Within PBEsol, AuCa2O2Cl in #166 is found to have a calculated VBM–CBM gap of 2.85 eV.